Calculated properties

initially bare NiAl(110), after adsorbing 17.3 O per nm², 0.92 nm² cell | r2SCAN+rVV10 (remark: a rebuilt layer, which a real surface needn't reach; from a provisional projection; r2SCAN+rVV10's magnetism here may be an artefact) | mean Al–Ni back-bond ICOHP on the unmodified surface (bonds that stay intact, surface Al later lifted and bonded to 2 added O): -1.35 eV | ICOHP on the modified surface averaged over the intact backbonds to Ni neighbors of a raised surface Al bearing 2 added O: -2.19 eV
H adsorbed on clean Ni(110), coverage 23.6 nm⁻², 0.68 nm² cell | r2SCAN+rVV10 (remark: from a provisional projection; its electronic state is in doubt) | back-bond strength as mean ICOHP before modification, Ni–Ni bonds that stay intact at surface Ni bonding to 2 added H: -1.05 eV | avg. ICOHP (Ni–Ni back bonds, intact), after modification, surface Ni bound to 2 added H: -0.90 eV